Simulation summary

We ran spin-polarized r2SCAN+rVV10 on geometries relaxed without spin on a short-circuited RuAl(110)/Hf0.5Zr0.5O2(001)/RuAl(110) capacitor with a ferroelectric Pca2_1 film (8 cation planes thick, ordered alloy, CsCl-type RuAl strained to fit the film, abrupt single-domain model, polarization counted from cubic fluorite, with 1 O added for each outermost cation at its top interface, polarized toward the top interface) (remark: not checked against measurements; includes any change in the interface's reconstruction) and found that its energy change from the stoichiometric interface (relative to O2 at 0 K, uncorrected) is -3.87 eV per O added. When a shorted capacitor of polar (Pca21) ZrO2 (001) between W(110) electrodes (8 cation planes thick, bcc W strained to fit the film, abrupt single-domain model, polarization counted from cubic fluorite, with 1/2 O added for each outermost cation at its top interface, polarized away from the top interface) is calculated with PBEsol on r2SCAN+rVV10 geometries (remark: not checked against measurements; includes any change in the interface's reconstruction), the energy change from the stoichiometric interface (relative to O2 at 0 K, uncorrected) is -3.94 eV per O added. When an orthorhombic (Pca2_1) ZrO2(001) ferroelectric capacitor with Mo(110) electrodes at zero bias (8 cation planes thick, bcc Mo strained to fit the film, abrupt single-domain model, polarization counted from cubic fluorite, with 1/2 O added for each outermost cation at its top interface, polarized toward the top interface) is calculated with r2SCAN+rVV10 (remark: not checked against measurements; includes any change in the interface's reconstruction), the energy change from the stoichiometric interface (relative to O2 at 0 K, uncorrected) is -4.49 eV per O added. When a shorted capacitor of polar (Pca21) HfO2 (111) between Ru(0001) electrodes (6 cation planes thick, hcp Ru strained to fit the film, abrupt single-domain model, polarization counted from cubic fluorite, with 1 O added for each outermost cation at its top interface, polarized toward the top interface) is calculated with PBEsol with a finer k-mesh on r2SCAN+rVV10 geometries (remark: not checked against measurements; includes any change in the interface's reconstruction), the energy change from the stoichiometric interface (relative to O2 at 0 K, uncorrected) is -2.58 eV per O added.